Calculations on PdNi3Ge2Si2 (Pm) (+0.75% biaxial strain in the (010) plane) with MACE-MPA-0 (machine-learned potential) yield a volume of 13.6 Å³ per atom.